Calculated properties

compound & space group & case & method & remark & result \\
\hline
PbZn5Se2Te4 & P3m1 & - & AM05 & - & theoretical band gap 0.19 eV \\
Ag3Al5 & Cm & -1% biaxial strain in the (001) plane & r2SCAN & - & longest distance from Ag to its first shell of neighbours 2.943 Å; strain normal to the (001) plane 1.001 % \\
TaMo2PtSe8 & P2/m & - & HSE06 & - & theoretical band gap 0.00 eV \\
KLiCrO4 (potassium lithium chromium oxide) & I-4 & - & vdW-DF-C09 & doubtful & hole mass (harmonic mean over directions) 5.657 m_e \\